{"formula": "beta-silicon nitride", "sg": "P63/m, No. 176", "case": "Si self-interstitial, lowest formation energy configuration for each q", "xc": "r²SCAN", "remark": "not checked against measurements", "(2+/+) thermodynamic transition level above the valence band edge [eV]": 1.56, "pressure dependence of the (+2/+1) level above E_V, d(E_T − E_V)/dP [meV/GPa]": 0, "pressure coefficient of the energy separation from the (+2/+1) level up to the CBM [meV/GPa]": 14}
{"formula": "the gas-phase reaction Si(CH3)3(N(CH3)2) + Si(NH2)(OSiH3)3 → Si(CH3)3(NH2) + Si(OSiH3)3(N(CH3)2)", "case": "second reactant: a molecular model of an amino group on oxide; surface modeled: silicon oxynitride", "xc": "PW6B95-D3(BJ)//ωB97X-D3(BJ)", "remark": "not checked against measurements", "enthalpy of reaction at 298 K [kJ mol⁻¹]": -4.1}
{"formula": "breakup of surface-bound SiHOCH(CH3)2 into surface-bound SiOCH(CH3)2 and H fragments on (021)-oriented, Si-terminated C49 TiSi2 (crystal axes chosen so that a < c < b)", "xc": "RPBE//rev-vdW-DF2", "remark": "the surface itself rearranges; the top lies below the separated reactants or products", "reaction barrier measured from the adsorbed reactant [eV]": -0.12}
{"formula": "rutile TiO2 with 1 Pb_Ti and 1 V_O per 12-f.u. cell", "case": "lowest-energy configuration found, zero stress, space group Pm, axes of the ideal rutile cell with a ≤ b", "xc": "GGA-PBEsol", "remark": "not checked against measurements; the rutile cell is partly reconstructed; the rutile cell can't hold a distortion that may lower it", "lattice parameter a [Å]": 4.655, "lattice constant b [Å]": 4.655, "cell parameter along the c axis [Å]": 2.949, "cell volume per formula unit [Å³]": 31.93, "max(abs(α − 90°), abs(β − 90°), abs(γ − 90°)) [degrees]": 1.9}
{"formula": "reaction AlH3(N(CH3)3)* → AlH2(N(CH3)3)* + H* on Ir(111) precovered with 11.6 F per nm²", "case": "surface cell area 1.03 nm²", "xc": "RPBE//rev-vdW-DF2", "remark": "it may split as it lands; the saddle has no imaginary mode on a rigid slab", "reaction barrier measured from the adsorbed reactant [eV]": 0.14}
{"formula": "Al3Sc (scandium trialuminide)", "case": "type-B ledge (close-packed, with a triangular microfacet as its riser) on the (111)-oriented surface, L12 structure, unreconstructed, one layer high, from the vicinal (221) surface with terraces 8.3 Å wide, second lowest-energy edge termination in PBEsol at midway chemical potentials, whose least coordinated atom is Al with 7 neighbours, with 0.33 fewer Sc atoms per period than the crystal and its terraces would have, mean over the Al atoms with 7 neighbours within 3.46 Å", "xc": "GGA-PBEsol", "atomic shift from the bulk-truncated position perpendicular to the vicinal plane (positive toward the vacuum) [Å]": -0.08, "mean bond strain with respect to the bulk crystal [%]": -2.0}
{"formula": "monoclinic (P21/c) ZrO2 with Y on 6.25% of the cation sites, compensating vacancies on 1.56% of the O sites and uncompensated vacancies on 3.12% of the O sites", "case": "stress-free, one quasi-random Zr30Y2O61 cell", "xc": "GGA-PBEsol", "remark": "not checked against measurements", "relative energy with respect to the ferroelectric Pca2_1 phase [meV per formula unit]": -32.3}
{"formula": "hexagonal NbS (niobium monosulfide)", "sg": "P-6m2, No. 187", "xc": "PBEsol + Boltzmann transport", "remark": "the same calculation in r2SCAN missed its lab check", "λ_a at 295 K, electron mean free path from (ρλ)_a/ρ_ph,a [nm]": 4.72, "electron mean free path in the c direction at 295 K, as the ρλ product over the electron-phonon resistivity [nm]": 5.44, "a-axis electron mean free path at 295 K (current-weighted average) [nm]": 5.02, "λ_e along c (current-weighted, T = 295 K) [nm]": 5.74}
{"formula": "InGaZnO4 in a low-density amorphous state at 5.53 g/cm³", "case": "pristine structure from quench run 7", "xc": "r2SCAN ΔSCF", "remark": "such values missed their lab check; a learned potential made the glass", "avg. O 1s − In 3d BE separation shift (sample minus In2O3 crystal) [eV]": 0.04, "change in the site-averaged binding-energy spacing ΔE_B(O 1s − Ga 2p) on going from crystalline β-Ga2O3 to the sample [eV]": -0.34, "avg. O 1s − Zn 2p BE separation shift (sample minus ZnO crystal) [eV]": -0.38}
{"formula": "TiO2 in the rutile structure with Zr occupying 1 of the Ti sites in 8 formula units", "case": "(110) film at +2% biaxial strain, space group Cm, the ideal rutile cell's axes a ≤ b, single domain at 0 K and fixed strain", "xc": "DFT-LDA", "remark": "the same calculation in r2SCAN+rVV10 missed its lab check; functionals disagree on how polar it is; for one orientation of the dopants; the cell is polar, so this may be a frozen ferroelectric's response; its symmetry isn't settled; undoped rutile TiO2 comes out much too soft", "secant permittivity along the film normal between ±1 MV/cm": 88.1, "induced polarization along the film normal at E = 1 MV/cm [μC/cm2]": 7.71, "energy-storage density W at 1 MV/cm normal to the film [J/cm³]": 3.81}
{"formula": "removal of CO from gaseous Ru(CO)3(NH3) to leave Ru(CO)2(NH3)", "xc": "r2SCAN-D4//ωB97X-D3(BJ)", "remark": "not checked against measurements", "BDE(0 K) [eV]": 1.94}
{"formula": "pristine Ru(0001)", "case": "reaction [C7H5O]* + HfCp(NMe2)3 → NMe2* + [C7H5O]Hf(C5H5)(NMe2)2* (HfCp(NMe2)3 = (cyclopentadienyl)tris(dimethylamido)hafnium) at a full inhibitor layer of benzaldehyde (bound by benzaldehyde → C7H5O* + ½ H2; 2.5 per nm²), less one molecule per cell,, 1.57 nm² supercell", "xc": "optB88-vdW//r2SCAN+rVV10", "remark": "not checked against measurements", "energy change of reaction from isolated reactants to adsorbed products [eV]": -1.34}
{"formula": "missing oxygen atom near the interface of o-Hf0.5Zr0.5O2(100) on a-SiO2", "case": "5.0 Å into the amorphous SiO2 from interface 1, total charge 0, reaction: Si-Si + a free H atom → Si• + H-Si, or a bridge of H", "xc": "HSE06 + transition-state theory with a kT/h prefactor", "remark": "one path at one site in one model; may include a change elsewhere in the stack; not checked against measurements", "log10 of the backward rate constant in s⁻¹, including ZPE correction, at 125 °C": -2.3, "log10 of the backward rate constant in s⁻¹, including ZPE correction, at 400 °C": 4.2}
{"formula": "the gas-phase ion-pair formation e⁻ + BCl3(PH3) → BCl3⁻ + PH3⁺ + e⁻", "xc": "B2GP-PLYP-D3(BJ)//ωB97X-D3(BJ)", "remark": "not checked against measurements", "thermochemical threshold E_th(0 K) [eV]": 9.49}
{"formula": "a parallel bilayer of MoS2 in AbA AbA stacking", "case": "under a vertical pressure of 8 GPa, sites lettered from the bottom, anions in capitals", "xc": "DFT-LDA", "remark": "not checked against measurements", "H − H(AbA BcB) [meV per unit cell]": 348.84, "van der Waals gap (distance between facing atomic planes) [Å]": 3.085}
{"formula": "gaseous TiMeCl3", "case": "name: trichloro(methyl)titanium", "xc": "ωB97M-V//ωB97X-D3(BJ)", "Ti(3d) character of the attached electron's orbital at the anion's equilibrium geometry [%]": 78, "Cl(3p) character of the attached electron's orbital at the anion's equilibrium geometry [%]": 13, "added-electron orbital character not attributable to occupied free-atom shells (geometry-optimized anion) [%]": 8, "rms radius of the added electron's orbital at the anion equilibrium geometry [Å]": 1.2}
{"formula": "alpha-quartz SiO2", "sg": "P3221", "case": "interstitial F next to interstitial H, net spin 1 μB at charge +1 and 0 μB at charge 0, in a metastable form at charge +1", "xc": "DD-r2SCAN", "(+/0) thermodynamic transition level above the valence band edge [eV]": 1.45, "(+/0) thermodynamic transition level below the conduction band edge [eV]": 9.13}
{"formula": "F at the symmetric Σ5 (310)[001] tilt GB in Mo (bcc)", "case": "at interstitial sites, 6.37 atoms nm⁻² of solute", "xc": "r2SCAN + Landauer transport", "remark": "this method missed its lab check on pure metals' clean boundaries; the solute changed the boundary's structure", "change in specific resistance relative to the clean grain boundary [fΩ m²]": 0.803, "AR [fΩ m²]": 1.47, "mean reflection coefficient for electrons [%]": 64.3, "conductance per area from the Landauer formula [×10¹⁵ S/m²]": 0.4380}
{"formula": "the gas-phase dissociative ionization e⁻ + WO2H → W(O)H⁺ + O + 2 e⁻", "xc": "PBE0-D3(BJ)//ωB97X-D3(BJ)", "remark": "not checked against measurements", "thermochemical threshold E_th(0 K) [eV]": 15.10}
{"formula": "GaN (gallium nitride)", "case": "N self-interstitial, defect charge -1, Cs point symmetry", "xc": "r²SCAN", "N-N bond distance at the defect site [Å]": 1.449, "net μ_spin [Bohr magnetons]": 0}
{"formula": "SiH2Cl2* → SiHCl2* + H* on Si-terminated CoSi2(111) with 16.1 Si/nm² preadsorbed", "case": "surface cell area 1.12 nm²", "xc": "optB88-vdW//rev-vdW-DF2", "remark": "not checked against measurements", "reaction energy with each species adsorbed separately [eV]": -0.82}
{"formula": "gaseous Ti(NMe2)2⁻", "case": "doublet, anion of: bis(dimethylamido)titanium", "xc": "r2SCAN-D4//ωB97X-D3(BJ)", "ΔE_elec (quartet − doublet) [eV]": 0.20}
{"formula": "pair of neutral F and Lu atoms in vacuum", "case": "pair energy minus the sum of the isolated-atom energies, lowest state found", "xc": "scalar-relativistic MP2", "remark": "not checked against measurements", "potential energy of interaction with the atoms 1.1 Å apart [eV]": 29.73, "potential energy of interaction with the atoms 1.2 Å apart [eV]": 15.47, "potential energy of interaction with the atoms 1.3 Å apart [eV]": 6.207, "potential energy of interaction with the atoms 1.4 Å apart [eV]": 0.232, "potential energy of interaction with the atoms 1.5 Å apart [eV]": -3.518, "potential energy of interaction with the atoms 1.6 Å apart [eV]": -5.758}
{"formula": "reaction AlH2(Cp)* → AlH2* + (Cp)* on Al/Ir-terminated IrAl(110)", "xc": "optB88-vdW//rev-vdW-DF2", "remark": "the same calculation in rev-vdW-DF2 missed its lab check; a bond is so stretched that an adsorbate may be little more than its pieces; the barrier may be far too high, as the path may not begin at the reactant's lowest pose", "reaction barrier measured from the adsorbed reactant [eV]": 1.49}
{"formula": "RhCl3 + HCOOH → Rh(HCOO)Cl2 + HCl (gas-phase protonolysis)", "xc": "ωB97M-V//ωB97X-D3(BJ)", "remark": "this method missed its lab check on activation energies; the saddle lies below the separated products; a ground state's spin is unsure", "transition-state enthalpy relative to the separated reactants at 298 K for the triplet pathway [kJ mol⁻¹]": -14.2}
{"formula": "Si (silicon)", "case": "Cl on a lattice site, lowest formation energy configuration for each q", "xc": "r²SCAN", "remark": "the spin is unsure", "(+/0) thermodynamic transition level above the valence band edge [eV]": 0.47, "pressure dependence of the (+1/0) level above E_V, d(E_T − E_V)/dP [meV/GPa]": 8, "pressure coefficient of the energy separation from the (+1/0) level up to the CBM [meV/GPa]": -25}
{"formula": "interstitial H in amorphous In-Ga-Zn oxide (In:Ga:Zn = 3:1:1)", "case": "charge +1, as a hydroxyl whose O is bonded to Ga at 2.16 Å, In at 2.22 Å, In at 2.36 Å, with the next O 2.17 Å from H", "xc": "r²SCAN", "remark": "a learned potential made the glass; this method's wavenumbers just missed their lab check", "harmonic ν(O-H) [cm⁻¹]": 3682, "d(O–H) [Å]": 0.970, "net Bader charge of H [e]": 0.57}
{"formula": "gaseous AlMe2(NSi2H6)", "case": "name: (disilylamido)dimethylaluminium", "xc": "CCSD(T)//ωB97X-D3(BJ)", "vertical ionization potential [eV]": 9.74}
{"formula": "bare Cu(111) surface", "case": "Cl atom (in Cl3MoO; bonded to Mo, and to Cu of the surface; one of 2 alike) of the adsorbed product of the step MoOCl4 → MoOCl3* + Cl*, adsorbed at an areal density of 1.14/nm²", "xc": "RPBE ΔSCF on r2SCAN+rVV10 geometries", "remark": "not checked against measurements; may be in another magnetic state; the product may have lower forms", "chemical shift of the chlorine 2p3/2 binding energy relative to chlorine bonded to molybdenum in MoOCl4 vapour, corrected by adding the work function of the adsorbate-free surface [eV]": -2.75}
{"formula": "bare (100) face of TiN", "case": "reaction HfCp(NMe2)3 → Hf(C5H5)(NMe2)2* + NMe2* (HfCp(NMe2)3 = (cyclopentadienyl)tris(dimethylamido)hafnium), in-plane cell area 1.16 nm², pressure of the gas 10 Pa", "xc": "transition-state theory on rev-vdW-DF2//r2SCAN+rVV10", "remark": "this method missed its lab check on sticking probabilities; a higher saddle may lie on the way; crowded by its periodic images", "E_a(from adsorbed state, 250 °C) in the Arrhenius rate law [eV]": 0.87, "log10 of the rate constant from the adsorbed state in s⁻¹ at 250 °C": 4.3, "common logarithm of the rate coefficient for the reverse process (per second) at 250 °C": 2.6, "log10 of the forward turnover frequency in s⁻¹ at 250 °C, neglecting the reverse reaction": -0.1}
{"formula": "pair of neutral Li and Ni atoms in vacuum", "case": "pair energy minus the sum of the isolated-atom energies, lowest state found", "xc": "scalar-relativistic LDA", "remark": "not checked against measurements", "potential energy of interaction with the atoms 0.07 Å apart [eV]": 10357.2, "potential energy of interaction with the atoms 0.1 Å apart [eV]": 6075.9, "potential energy of interaction with the atoms 0.125 Å apart [eV]": 4251.1, "potential energy of interaction with the atoms 0.15 Å apart [eV]": 3114.3, "potential energy of interaction with the atoms 0.2 Å apart [eV]": 1800.6, "potential energy of interaction with the atoms 0.25 Å apart [eV]": 1105.5}
{"formula": "(In, Y)-codoped w-AlN with In on 16.7% and Y on 16.7% of cation sites", "case": "zero stress, one Al32In8Y8N48 special quasirandom structure (SQS)", "xc": "r2SCAN+rVV10", "cell volume normalized per cation site [Å³]": 24.40, "c/a ratio": 1.583, "mean dimensionless internal parameter, u": 0.3851}